compound & theory & d_min(Ir_ads-Ir_surf) [Å] & longest intra-adsorbate Ir-C bond length [Å] & length of the C–H bond in the adsorbed state [Å] & C–C bond length in the adsorbate [Å] \\
\hline
Ir(C2H4) adsorbed on the Ir(100) surface & rev-vdW-DF2 & 2.52 & 2.16 & 1.09 & 1.43 \\